Calculated properties

r2SCAN+rVV10 gives w-Al0.75Sc0.25N with 12.5% Ge and 4.17% compensating vacancies on the cation sublattice (fully relaxed, single Al28Sc12Ge6N48 SQS) a static permittivity perpendicular to c (at fixed strain) of 9.51 and a static permittivity along c (at fixed strain) of 14.73.
RPBE gives Hf at the Mo position in molybdenum disilicide [I4/mmm] (remark: not checked against measurements) a formation energy relative to that of Hf's most stable site (extreme Mo-rich limit, where a native defect costs no energy) of 2.82 eV, a formation energy relative to that of Hf's most stable site (extreme Si-rich limit, where a native defect costs no energy) of 0.00 eV and a formation energy relative to that of Hf's most stable site (chemical potentials midway between their two extremes) of 0.00 eV.
HSE06 on r2SCAN geometries gives a Ga atom (bonded to 4 O; to 5 O without the defect; 2.19 Å from the defect) at an O vacancy holding two H (charge +2; as one H on metal and a hydroxyl; the missing O was bonded to 1 In, 2 Ga and 1 Zn; nearest metals Ga at 1.7 Å, Ga at 2.2 Å, In at 2.4 Å, Zn at 2.5 Å and Zn at 3.6 Å) in amorphous indium gallium zinc oxide with an atomic ratio of In:Ga:Zn = 1:2:1 (remark: such values missed their lab check; a learned potential made the glass; the sign means little, as η is near 1) a quadrupole coupling C_Q of ⁷¹Ga of -19.3 MHz.
RPBE gives migration of the C interstitial in tantalum [Im-3m] (path: the lowest for long-range travel) (remark: the same calculation in PBEsol missed its lab check) a lowest principal value of the saddle's elastic dipole less the ground state's orientation average (positive if it expands the crystal) of -3.3 eV, a middle principal value of the saddle's elastic dipole less the ground state's orientation average (positive if it expands the crystal) of 3.8 eV and a highest principal value of the saddle's elastic dipole less the ground state's orientation average (positive if it expands the crystal) of 3.8 eV.
DFT-PBEsol gives the band of the O-H stretch of hydrogen-bonded OH bonded to Si (the higher in wavenumber of 2 such; one mode per cell) at the reacting site before the step O-H* + O-SiH3* → (O)2SiH2* + H2 (earlier: SiH3(NiPr2) binds at O-H and loses NiPr2 as HNiPr2) on amorphous SiO2 surface with 4.1 OH groups per nm² (A_cell = 1.5 nm²) (remark: one small patch, and a learned potential made the glass) a mean length of the stretching bonds of 0.985 Å.
PBE0-D3(BJ) predicts that the gas-phase reaction TeH(OEt) → Te + EtOH (remark: not checked against measurements; spin-orbit coupling is treated only roughly) has a reaction enthalpy at 298 K of 46.6 kJ/mol and a reaction entropy at 298 K and 1 bar of 114 J/(mol K).
DFT-r2SCAN predicts that a complex of a missing N atom and In at the Ga position in gallium nitride (charge state +1) (remark: the vacancy's electrons may be shared out unevenly) has a Bader charge of N (mean over 2 atoms 3.7 Å from the defect's centre) of -1.60 e and a Bader charge of N (mean over 2 atoms 3.9 Å from the defect's centre) of -1.60 e.
DD-RSH-CAM predicts that Ru on Ge's site in α-quartz GeO2 [P3121] has a distance from the Ru atom to its nearest neighbour, O (charge +4) of 1.60 Å, a displacement of the Ru atom from the lattice site (charge +4) of 0.05 Å, a distance from the Ru atom to its nearest neighbour, O (charge +3) of 1.61 Å, a displacement of the Ru atom from the lattice site (charge +3) of 0.12 Å, a distance from the Ru atom to its nearest neighbour, O (charge +2) of 1.62 Å and a displacement of the Ru atom from the lattice site (charge +2) of 0.12 Å.
r2SCAN on r2SCAN+rVV10 geometries gives an N atom (in NH2; bonded to 2 H, and to 2 Rh of the surface; one of 2 alike) of the adsorbed product of the step N2H4 → NH2* + NH2* (N2H4 dissociates at its N-N bond) on adsorbate-free Rh(111) (surface coverage 1.01 nm⁻²) (remark: the product may have lower forms) a Bader charge of N (ground state) of -1.09 e, a Bader charge of N (with the core hole, counting its charge) of -1.16 e and an adsorbate's gain of Bader electrons with the core hole (which overstates the charge transfer) of 0.68.
optB88-vdW//rev-vdW-DF2 gives the reaction Ni(iPr-dad)* → Ni(CH3CH(CH3)NCHCHNC(CH3)CH3)* + H* on Ni/Si-terminated NiSi(111) (iPr-dad: 1,4-diisopropyl-1,4-diazabutadiene) (remark: this method puts whole depositions too far uphill) a reaction energy (each species adsorbed separately) of -0.01 eV.
B2GP-PLYP-D3(BJ)//ωB97X-D3(BJ) predicts that the gas-phase ion-pair formation e⁻ + InMe2(NMe2) → InMe2⁺ + NMe2⁻ + e⁻ (remark: not checked against measurements) has a thermochemical threshold energy at 0 K of 8.05 eV.
PBEsol ΔSCF on r2SCAN+rVV10 geometries predicts that a C atom (in C8H24N4Ta; bonded to 3 H and N, and to Ti of the surface) of reacted Ta(NMe2)5 (split into C8H24N4Ta (on Si and Ti) and C2H6N (on Ti)) on pristine C54 TiSi2(001) (surface coverage 0.64 nm⁻²) (remark: its lab check passed, but had no case like this; the thin slab distorts; the surface is metastable, as it has a lower form; other products may be lower) has a core-level C 1s binding energy (from the Fermi level, calibrated to one measured line) of 285.88 eV.
r2SCAN+rVV10 predicts that a short-circuited MoN(0001)/AlN(0001)/MoN(0001) capacitor with a wurtzite film and N-terminated electrodes (8 cation layers thick, NiAs-type MoN strained to match the film, abrupt interfaces, single domain) (remark: this method missed its lab check; an electrode reconstructed; includes any change in the interface's bonding) has a change in the electron barrier on polarization switching (pointing away from the electrode minus toward it) of -0.76 eV, a change in the electron barrier on polarization switching (pointing away from the electrode minus toward it, scaled to a thick film) of -0.74 eV and an effective screening length of -0.024 Å.
HSE06 on r2SCAN geometries gives an In atom (bonded to 5 O; 2.96 Å from the defect) at an O vacancy holding two H (charge +2; as one H on metal and a hydroxyl; the missing O was bonded to 1 In, 1 Ga and 1 Zn; nearest metals Zn at 1.9 Å, Ga at 2.0 Å, In at 2.5 Å, Ga at 2.7 Å and Ga at 3.1 Å) in amorphous InGaZnO4 (remark: such values missed their lab check, which had only other elements; a learned potential made the glass) a quadrupole coupling C_Q of ¹¹⁵In of 183 MHz.
ωB97M-V//ωB97X-D3(BJ) gives the gas-phase dissociative electron attachment e⁻ + HfO(OH) → HfO + OH⁻ (remark: not checked against measurements) a thermochemical threshold energy at 0 K of 2.89 eV.
DFT-r2SCAN gives wurtzite AlN with Sc on 41.7% of the cation sites ((0001) film at -3% biaxial strain, one quasi-random Al28Sc20N48 cell) (remark: not checked against measurements) a lattice constant a of 3.208 Å and a lattice constant c of 5.204 Å.